Computed values

formula & space group & case & functional & computed band-gap energy [eV] & experiment \\
\hline
MgCaO2 & No. 123 & - & GGA-PBE & 3.08 & - \\
alpha-NaH2N & No. 70 & uniaxial strain ε = +1.5% along [001] & GGA-PBE & 2.00 & - \\
ScGe2SbSe5 & P3m1 & -2.25% biaxial strain in the (0001) plane & r²SCANh & 0.73 & - \\
Al2PAs & No. 160 & +3% biaxial strain in (0001), no Poisson relaxation & r²SCAN & 1.80 & - \\
SnAg2Au3 & No. 12 & - & GGA-PBE & 0.00 & - \\
ZnCd3S4 & No. 215 & - & LDA & 1.37 & - \\
NbYPb2O6 & No. 225 & - & GGA-PBEsol & 2.22 & - \\
MoAs2 & No. 12 & - & HSE & 0.00 & band gap = 0 eV (a metal, no gap) \\